Simulation summary

Zr diffusion along the coincident-site Mo(110)/TiN(111) heterointerface (Ti-terminated TiN), 14:13 coincidence cell, rotation angle 0.8°, TiN strained by 0.2% and -2.7% by r2SCAN (remark: this method missed its lab check; an idealized interface) → migration barrier of the Zr_Mo–V_Mo complex in the [-111] direction 1.88 eV, migration barrier of the Zr_Mo–V_Mo complex in the [1-12] direction 1.88 eV